With AM05, we obtain for TiNiGe (Pnma) (-1.5% biaxial strain in the (001) plane) a ΔE vs. the undeformed cell of 6.079 meV per atom and a mean in-plane stress (negative in compression) of -4.835 GPa.
Calculations on Ir2CoNi (I-4m2) with DFT-LDA yield a volume of 12.0 Å3/atom.
With GGA-PBEsol, we obtain for InGa<sub>2</sub>Al<sub>3</sub>Sb<sub>6</sub> (P3m1, no. 156) ((11-20) in-plane biaxial strain of +2%) a lowest ω<sub>opt</sub>(Γ) (< 0 if imaginary) of 27.11 cm-1.
Calculations on WSiC2 (Pmc21) with HSE06 hybrid DFT yield a calculated E<sub>g</sub> of 0.00 eV.
With EAM (force field), we obtain for gamma-TiCu ((100) in-plane biaxial strain of -1.2%) (remark: without LO-TO splitting) a top zone-centre optical mode of 267 cm-1.
With HSE06 hybrid DFT, we obtain for Y<sub>3</sub>LiAl<sub>2</sub> (P4/mmm, no. 123) (in the unit cell of Sc<sub>3</sub>LiAl<sub>2</sub>) (remark: without LO-TO splitting) a top zone-centre optical mode of 396 cm-1.
Calculations on ordered Cd<sub>0.8</sub>Zn<sub>0.2</sub>Te (R3m, no. 160) with AM05 yield a hole conductivity effective mass (directional harmonic mean) of 0.170 m0.
With MS0, we obtain for Ti<sub>2</sub>TaWC<sub>4</sub> (P2/m, no. 10) (remark: doubtful: it includes the strain energy of another functional's geometry) a ΔE<sub>f</sub> of -0.55 eV/atom.
With PET-MAD-S 1.6 (machine-learned potential), we obtain for ordered Cd<sub>0.75</sub>Hg<sub>0.25</sub>Te (R3m, no. 160) a lowest ω<sub>opt</sub>(Γ) (< 0 if imaginary) of 11.17 cm-1.
With r2SCAN meta-GGA, we obtain for EuCa<sub>3</sub>Zn<sub>2</sub> (P4mm, no. 99) a bulk modulus K of 25 GPa.
With GGA-PBEsol, we obtain for ordered In<sub>0.6</sub>Ga<sub>0.4</sub>As<sub>0.2</sub>Sb<sub>0.8</sub> (R3m, no. 160) a lowest ω<sub>opt</sub>(Γ) (< 0 if imaginary) of 26.17 cm-1.
Calculations on Cd4Se3O (P-43m) with AK13 (remark: doubtful) yield an average electronic part of the relative permittivity of 5.511 and an isotropically averaged refractive index n(λ → ∞) of 2.348.
With r2SCAN meta-GGA, we obtain for GeSi<sub>5</sub> (I-4m2, no. 119) (remark: without LO-TO splitting) a top zone-centre optical mode of 505 cm-1.
With r2SCAN+D3(BJ), we obtain for ordered TaSnS<sub>3.5</sub>Se<sub>0.5</sub> (P3m1, no. 156) (uniaxial ε_[11-20] = +1.5%, ε<sub>⊥</sub> = 0) a ⟨d<sub>NN</sub>⟩ of 2.523 Å, a shortest S–X distance (X in the first shell) of 2.488 Å and a longest S bond length in the first coordination shell of 2.549 Å.
With GGA-PBEsol, we obtain for Ca<sub>2</sub>AlF<sub>8</sub> (C2/m, no. 12) ([100]–[010] shear strain: +3%) a DOS within ~0.4 eV of E<sub>F</sub> of 1.067 states/eV per atom, a ΔE vs. the undeformed cell of 0.565 meV per atom and a shearing stress (τ) of 0.478 GPa.
With OFR2, we obtain for TiTa<sub>2</sub>CN<sub>2</sub> (P-3m1, no. 164) a ΔE<sub>f</sub> of -1.26 eV/atom.